{"formula": "Sc2InN3", "sg": "C2/m", "case": "-1.6% biaxial strain in the (001) plane", "xc": "SevenNet-0 (machine-learned potential)", "atomic volume [Å^3/atom]": 12}